Calculated properties

At the r2SCAN+rVV10 level, an O vacancy close to the SiO2/GaN interface for the two polar orientations of GaN (6.1 Å into the amorphous SiO2 from interface 1, the Ga face, (0001), of GaN against SiO2, total charge 0, reaction: Si-Si + HF → Si-F + H-Si) (remark: one path at one site in one model; may include a change elsewhere in the stack; not checked against measurements) shows an energy barrier from the initial state to the transition state of 1.11 eV, a reverse activation energy of 3.96 eV and an E_FS − E_IS of -2.85 eV. According to rev-vdW-DF2, an ordered monolayer of the amine C12H27N (R-NH2 → RNH2*, R = dodecyl) on adsorbate-free monoclinic ZrO2(001) surface (3.73 molecules per square nanometre, with 1 in the computational cell) (remark: this kind of calculation missed its lab check; such tilts were far too large) has a polar angle of the tail axis measured from the substrate normal of 49 degrees. At the r2SCAN on HSE06 geometries level, the Rh_Si defect in β-silicon nitride (charge -1, spin 1, about C1 symmetry, nucleus: Rh with 4 N at 1.91 to 2.05 Å, part of the defect and with the most spin) (remark: transition-metal guests' couplings missed their lab check; the orbital term is left out, and may be large) shows an A_iso(¹⁰³Rh) of 42.7 MHz and an anisotropic ¹⁰³Rh hyperfine constant b (A∥ = a + 2b) of 15.6 MHz. According to binary-encounter-Bethe (BEB) theory on G0W0 levels//ωB97X-D3(BJ), gaseous SnMe3(CH2tBu) (name: trimethyl(neopentyl)tin) (remark: not checked against measurements) has a total electron-impact ionization cross section Q_ion(70 eV) of 29.1 Å², a total electron-impact ionization cross section Q_ion(100 eV) of 27.9 Å², a total electron-impact ionization cross section Q_ion(200 eV) of 21.5 Å², a total electron-impact ionization cross section Q_ion(500 eV) of 12.3 Å² and a total electron-impact ionization cross section Q_ion(1000 eV) of 7.40 Å².